Formula & Space group & experimental value & Method & Formation energy [eV per atom] \\
\hline
WO2 (tungsten dioxide) & #4 & WO2 (P21/c): formation enthalpy = -560.3 kJ/mol (298 K) & r2SCAN & -2.10 \\
Cs2PdSb2 & Cmcm & - & r2SCAN & -0.63 \\